Formula, System, Method, Remark, Transition level above valence band of 4H-SiC (+2/+1) [eV], Transition level above valence band of 4H-SiC (+1/0) [eV], Transition level above valence band of 4H-SiC (0/-1) [eV]
Si vacancy with added H near the interface of SiO2 on 4H-SiC(11-20), 2.3 Å into the 4H-SiC from interface 1, r²SCAN, one site in one model; the passivant doesn't stay bonded at the defect; the defect moves or rebonds away from this site; its rebonding leaves an atom further out short of a bond; its depth differs with its charge; the same calculation in HSE06 missed its lab check, 0.23, 1.21, 1.62